crystal; system; method; remark; initial-state Ga 1s core-level binding energy shift relative to the Ga average in the defect-free film [eV]; ΔE_B(Ga 1s, initial state) with respect to the same site in the defect-free cell [eV]
amorphous ternary oxide containing indium and gallium in a mole ratio of 1 to 5; "Ga atom (neighbours O at 1.87, 1.91, 1.91 and 1.95 Å; H at 1.74 Å; nearest metal Ga at 2.76 Å; 1.74 Å from the defect) at an O vacancy with two H 4.2 and 7.2 Å away (charge +2; as one H on metal and a hydroxyl; the missing O was bonded to 3 Ga; the metals nearest to the vacant site are Ga at 1.9 Å, Ga at 2.2 Å, Ga at 2.3 Å, Ga at 3.0 Å and Ga at 3.0 Å)"; r2SCAN; "not checked against measurements; a learned potential made the glass; without the cell's charged background, about 0.2 eV higher per unit of positive charge; with the core hole its sign may differ"; 0.19; -0.49